Computed values

Calculations on RuPt (R-3m, No. 166) with r2SCAN+rVV10 yield a density of states within about 0.2 eV of the Fermi level of 1.350 states/eV per atom and a mean Fermi velocity of 4.477 10⁵ m/s.

Calculations on a Mg6Bi2N(111) slab (Fm-3m, No. 225) (5.2 Å film) with mTASK yield a density of states within about 0.2 eV of the Fermi level of 0.352 states/eV per atom.

With HISS, we obtain for the (001) surface of TiNb2Ge6 (C222) (13.5 Å film) a density of states within about 0.2 eV of the Fermi level of 0.535 states/eV per atom.

With OFR2, we obtain for SrRuAgP (P4/nmm) a density of states within about 0.2 eV of the Fermi level of 0.464 states/eV per atom.

Calculations on a (110) film of MnFe2PdNi2 (about 7 Å thick, with Co for the outermost Mn) with r²SCAN yield a density of states within about 0.2 eV of the Fermi level of 0.674 states/eV per atom, a spin polarisation near the Fermi level of -55.14 % and a largest spin moment on one atom of 3.855 μB.

With DFT-LDA, we obtain for Ti2AgAl3 (Cmmm, No. 65) a density of states within about 0.2 eV of the Fermi level of 0.507 states/eV per atom, a shear modulus (Hill average) of 70.22 GPa, a Young's modulus (Hill average) of 177.8 GPa, a Poisson's ratio (Hill average) of 0.266, a longitudinal speed of sound in a polycrystal of 6.541 km/s and a transverse speed of sound in a polycrystal of 3.693 km/s.

Calculations on a film, in (001) orientation, of BaAuGa2 (about 14 Å thick (on the ordered crystal's own axes)) with HSE yield a density of states within about 0.2 eV of the Fermi level of 0.447 states/eV per atom.

Calculations on a Zr3Au2Zn4(001) slab (C2/m, No. 12) (7.0 Å film) with HSE yield a density of states within about 0.2 eV of the Fermi level of 0.487 states/eV per atom.